DFT results

* monoclinic GeSi₂O₆ in C2, neutral Si-site vacancy (VSi), simulation box of 36 atoms: PBEsol mean radial shift ⟨Δr⟩ of the defect's first neighbours (negative if inward) -0.103 Å, largest displacement magnitude among host-lattice atoms 0.502 Å
* tetragonal Cu₃Co₃Fe₂ in P4mm, neutral Fe antisite on the Cu site (FeCu) (next to 2 Co, 6 Cu and 4 Fe), simulation box of 32 atoms: PBEsol mean radial shift ⟨Δr⟩ of the defect's first neighbours (negative if inward) -0.007 Å, largest displacement magnitude among host-lattice atoms 0.031 Å